First-principles data

GGA-PBEsol run on trigonal Re2Cr (No. 164), (0001)-oriented surface, 13.1 Å slab (remark: doubtful) finished: E_vac − EF = 5.13 eV